ScGeTe3 [R-3]; HSE06; computed least direct gap 1.62 eV; computed band gap with spin-orbit coupling 0.85 eV
Bi3SbTe6 [P21/m]; HSE06; computed least direct gap 1.00 eV; computed band gap with spin-orbit coupling 0.51 eV
TcAlSi [I4mm]; r2SCAN; computed least direct gap 1.32 eV
Fe2TaN3 [Cmc2_1]; HSE06; computed least direct gap 1.41 eV; computed band gap with spin-orbit coupling 1.35 eV
CsAgI2 [Pcca]; HSE06; computed least direct gap 3.06 eV; computed band gap with spin-orbit coupling 3.02 eV
Y12O11(O2)7 [P1]; HSE06; computed least direct gap 4.38 eV
LiGdSiO4 [Pnma]; HSE06; computed least direct gap 6.55 eV
Au2SiS3 [P-1]; HSE06; computed least direct gap 3.35 eV